RPBE on rescaled r²SCAN geometries run on NiAl (nickel monoaluminide) (space group Pm-3m), free-standing (111) nanofilm (thickness 0.74 nm), 9 atomic layers, Al-terminated on both sides, ordered Cl adlayer of 7.1 atoms/nm² on the top surface, T = 300 K, transport along [1-21] (remark: not checked against measurements) finished: ballistic conductance per unit width for a Fermi level shift of -0.2 eV = 7.29 G₀/nm, ballistic conductance per unit width for a Fermi level shift of -0.1 eV = 8.12 G₀/nm, ballistic conductance per unit width for a Fermi level shift of +0.1 eV = 10.2 G₀/nm, ballistic conductance per unit width for a Fermi level shift of +0.2 eV = 10.3 G₀/nm
r²SCAN run on MoSi2 (molybdenum disilicide) (space group I4/mmm), free-standing (110) nanofilm (thickness 0.68 nm), 3 atomic layers thick, top surface covered by an ordered oxygen overlayer at 5.6 atoms nm⁻², T = 300 K, current ∥ [1-1-1] (remark: not checked against measurements) finished: ballistic conductance per unit width for a Fermi level shift of -0.2 eV = 3.48 G₀/nm, ballistic conductance per unit width for a Fermi level shift of -0.1 eV = 3.04 G₀/nm, ballistic conductance per unit width for a Fermi level shift of +0.1 eV = 3.54 G₀/nm, ballistic conductance per unit width for a Fermi level shift of +0.2 eV = 3.89 G₀/nm
r²SCAN run on Rh (rhodium) (space group Fm-3m), free-standing (111) nanofilm (thickness 0.66 nm), 3 atomic layers thick, top surface covered by an ordered chlorine overlayer at 8 atoms nm⁻², T = 300 K, current ∥ [10-1] (remark: not checked against measurements; the adsorbed atoms are so close that they probably repel and overlap) finished: ballistic conductance per unit width for a Fermi level shift of -0.2 eV = 14.0 G₀/nm, ballistic conductance per unit width for a Fermi level shift of -0.1 eV = 14.1 G₀/nm, ballistic conductance per unit width for a Fermi level shift of +0.1 eV = 12.4 G₀/nm, ballistic conductance per unit width for a Fermi level shift of +0.2 eV = 12.6 G₀/nm
PBEsol + non-self-consistent spin-orbit coupling on rescaled r²SCAN geometries run on Ir (space group Fm-3m), free-standing 1.16 nm thick (100) film, 6 atomic layers, with 6.7 O atoms/nm² adsorbed in an ordered layer on the top face, 300 K, current along [011] (remark: not checked against measurements) finished: ballistic conductance per unit width for a Fermi level shift of -0.2 eV = 17.3 G₀/nm, ballistic conductance per unit width for a Fermi level shift of -0.1 eV = 16.9 G₀/nm, ballistic conductance per unit width for a Fermi level shift of +0.1 eV = 16.3 G₀/nm, ballistic conductance per unit width for a Fermi level shift of +0.2 eV = 17.3 G₀/nm